## K<sub>2</sub>Na<sub>2</sub>CuPdS<sub>4</sub> in Cm
r2SCAN results
lattice constant a: 11.18 Å
b-axis lattice constant: 3.554 Å
cell length c: 11.17 Å
crystal density: 3.160 g/cm3
⟨d<sub>NN</sub>⟩: 2.617 Å
β (conventional cell): 90.85 °

## Hf<sub>6</sub>GeAs<sub>2</sub> in P3
MACE-MPA-0 (machine-learned potential) results
cell volume per atom: 19.0 Å³/atom

## HfZrTaTe<sub>6</sub> in Cm
r2SCAN+D3(BJ) results
crystal density: 7.648 g/cm3
⟨d<sub>NN</sub>⟩: 2.837 Å
lattice constant a: 15.14 Å
b-axis lattice constant: 3.866 Å
cell length c: 9.539 Å
β (conventional cell): 109.0 °

## CrTe3Se8 in P-3m1
PBEsol+SOC results
theoretical energy band gap: 0.00 eV

## VCoGe in F-43m
PET-OMat-S (machine-learned potential) results
remark: without LO-TO splitting
highest Γ-point phonon frequency: 282 cm-1

## SnSb<sub>3</sub> in R-3m
r2SCAN results
electronic DOS in a window of about ±0.2 eV centered on the Fermi energy: 0.286 states/eV per atom

## Ag<sub>3</sub>AuZn in C2/c
HSE06 results
formation energy from the elements: -0.08 eV atom⁻¹

## TiWCu<sub>2</sub>Rh<sub>2</sub> in Imm2
PET-OMat-S (machine-learned potential) results
frequency of the lowest Γ-point optical mode (negative values denote imaginary frequencies): -81.55 cm-1

## TlIF<sub>6</sub> in R-3m
HSE06 results
onset energy of strong light absorption (abs. coeff. 10/μm): 4.928 eV
R(589 nm): 7.263 %
index of refraction at 589 nm: 1.738
absorption index k at 589 nm: 0.000
index of refraction at 193 nm: 1.416
absorption index k at 193 nm: 0.023

## Co<sub>3</sub>Cu<sub>3</sub>Sn<sub>2</sub> in Pm
MACE-MPA-0 (machine-learned potential) results
remark: doubtful: it relaxed to a cell whose proportions differ from the given one's by over 8%
formation energy from the elements: 0.06 eV atom⁻¹

## K<sub>2</sub>VCl<sub>5</sub>Br in I4mm
r2SCAN results
formation energy from the elements: -1.76 eV atom⁻¹

## MnFe5PtCo in Amm2, at 2.5 GPa
PBEsol+DMFT results
max. long-lived d moment (PM state): 3.108 Bohr magnetons
instantaneous d-shell moment (maximum over sites): 3.378 Bohr magnetons